Calculated properties

We ran PET-OMAD-S (machine-learned potential) on the (110) surface of TiPdSi2 (Pmc21) (8.8 Å film) and found that its E_surf is 1.21 J m⁻².

We ran RPBE on the (110) TiGeSi surface (F222) (film thickness 4.3 Å) (remark: doubtful) and found that its D(E) averaged from about 0.2 eV below to about 0.2 eV above E_F is 0.450 states/eV per atom.

When a neutral S vacancy (site 2 of 2) in In3GaSe2S2 (R3m) (32-atom cell, from the pure elements) is calculated with LDA (remark: doubtful: it includes the strain energy of another functional's geometry), the E_f is 2.80 eV.

When a neutral Ta vacancy in ZrTa2C3 (P-3m1) (24-atom cell, from the pure elements) is calculated with PBEsol, the E_f is 6.12 eV.

When the (100) ordered Ca0.5Sr0.5O2 surface (I422) (film thickness 9.7 Å) is calculated with PBEsol, the CBM depth below vacuum is 1.34 eV.

We ran LDA on the (11-20) MgY2C2 surface (P-6m2) (film thickness 3.7 Å) (remark: doubtful: it includes the strain energy of another functional's geometry) and found that its E_surf is 1.04 J m⁻².

We ran PBEsol on BiSb (R3m) and found that its cell volume per atom is 32.1 Å3/atom.

We ran PBEsol on ordered NbPSe0.25S0.75 (C2) and found that its average nearest-neighbor distance around Se (CN = 4) is 2.649 Å and its average nearest-neighbor distance around S (CN = 4) is 2.588 Å.

We ran PBEsol on the (110) TiVMnFe surface (P4mm) (film thickness 8.1 Å) (remark: doubtful) and found that its E_surf is 3.07 J m⁻².

We ran r²SCAN+rVV10 on Sn3PbTe4 (Pm-3m) and found that its Hill-averaged shear modulus G_H is 30.48 GPa, its Hill Young's modulus E_H is 74.96 GPa, its energy relative to the composition-weighted average of SnTe and PbTe in their Fm-3m forms is 5.646 meV/atom, its Voigt-Reuss-Hill Poisson ratio ν_VRH is 0.230, its speed of sound (longitudinal, polycrystalline) is 3.551 km/s and its shear sound speed (polycrystalline) is 2.103 km/s.

We ran PBE on a neutral Zr vacancy in ZrTi2N3 (P-3m1) (24-atom cell) and found that its D(E) averaged from about 0.4 eV below to about 0.4 eV above E_F is 0.370 states/eV per atom.

We ran MACE-MPA-0 (machine-learned potential) on neutral Hf_i in rock-salt HfC (Fm-3m) (Hf-rich environment, 32 atoms per supercell) and found that its E_f is 10.03 eV.